Calculated properties

| Compound | Space group | Case | Theory | Work function [eV] |
|---|---|---|---|---|
| MgAl2 | Cmmm | (010) surface plane, 12.6 Å thick film | r²SCAN | 3.88 |